the BaFeCoP2 (100) surface (space group I-4m2) (5.6 Å film) was studied in DFT (PBEsol), where its magnetization M equals 0.23 Bohr magnetons per atom. Within DFT (PBEsol), the (010) surface of Na2Li2NpO5 (space group Cm) (9.0 Å film) is found to have a magnetization M of 0.10 Bohr magnetons per atom. TaFeAs (space group P-62m) was studied in HSE06 hybrid DFT (remark: doubtful: the cell isn't fully relaxed), where its magnetization M equals 0.89 Bohr magnetons per atom. Mn8FeNi3As4 (space group P-43m) was studied in DFT (PBEsol), where its magnetization M equals 1.02 Bohr magnetons per atom. Within DFT (PBEsol), the Co2Ge3O8 (100) surface (space group C2/m) (4.8 Å film) is found to have a magnetization M of 0.46 Bohr magnetons per atom. Within DFT (PBEsol), Fe2Co4NiPd3 (space group P1) is found to have a magnetization M of 1.37 Bohr magnetons per atom. MgPrGa (space group P-62m) was studied in HSE06 hybrid DFT, where its magnetization M equals 0.68 Bohr magnetons per atom. Within LC-ωPBE, GdBiO3 (space group Cm) is found to have a magnetization M of 1.40 Bohr magnetons per atom.